At the PBE+D3(BJ) level, SbI3Cl8 (P-1) (+1% uniaxial strain along [100]) shows a distance from I to its farthest first-shell neighbor of 2.919 Å.

At the DFT (PBE) level, Cs2PdI2F4 (C2/m) (+2.4% biaxial strain in the (010) plane) shows a distance from I to its farthest first-shell neighbor of 3.098 Å.

At the DFT (PBEsol) level, Tl2InI3 (Cmmm) (at 3 GPa) shows a distance from I to its farthest first-shell neighbor of 3.465 Å and a volume change of -9.556 %.

According to PBE+D3(BJ), Bi<sub>4</sub>AsTe<sub>4</sub>I (C2/m, No. 12) (+3% biaxial strain parallel to (100)) has a distance from I to its farthest first-shell neighbor of 3.343 Å and a strain perpendicular to the (100) plane of -3.494 %.

According to DFT (PBE), AgCu<sub>5</sub>I<sub>6</sub> (Pm, No. 6) (uniaxial [010] strain of -0.75%) has a distance from I to its farthest first-shell neighbor of 2.827 Å and an average transverse strain of 0.244 %.

According to DFT (PBEsol), Ag<sub>5</sub>PS<sub>4</sub>I<sub>2</sub> (Amm2, No. 38) has a distance from I to its farthest first-shell neighbor of 3.153 Å.

At the PBE+D3(BJ) level, AuInI<sub>4</sub> (C2/m, No. 12) (at 4 GPa) shows a distance from I to its farthest first-shell neighbor of 3.002 Å and a volume change of -13.15 %.

According to PBE+D3(BJ), ordered ZrI<sub>1.5</sub>Br<sub>1.5</sub> (Pm, No. 6) (at 0.5 GPa) has a distance from I to its farthest first-shell neighbor of 2.896 Å and a volume change of -3.863 %.

According to DFT (PBE), Ni<sub>2</sub>PI (Cm, No. 8) (+1.2% biaxial strain parallel to (001)) has a distance from I to its farthest first-shell neighbor of 2.527 Å and a strain perpendicular to the (001) plane of -1.165 %.

According to DFT (PBE), wurtzite CuI (P6<sub>3</sub>mc, No. 186) (uniaxial [0001] strain of +3%) (remark: doubtful) has a distance from I to its farthest first-shell neighbor of 2.659 Å.

At the DFT (PBE) level, Cs2Pb2Cl3I3 (Pmm2) (at 1.5 GPa) shows a distance from I to its farthest first-shell neighbor of 3.193 Å and a volume change of -7.536 %.

At the r²SCAN+D3(BJ) level, ZrTiI8 (C2) (-1% biaxial strain in the (100) plane) shows a distance from I to its farthest first-shell neighbor of 3.023 Å and a strain perpendicular to the (100) plane of 0.393 %.

According to DFT (PBEsol), orthorhombic AuTe2I (Pmma) ((001)-plane biaxial strain: -3%) has a distance from I to its farthest first-shell neighbor of 3.957 Å and a strain perpendicular to the (001) plane of 3.392 %.

According to r²SCAN+D3(BJ), β-BiI (-0.5% biaxial strain parallel to (100)) has a distance from I to its farthest first-shell neighbor of 3.123 Å.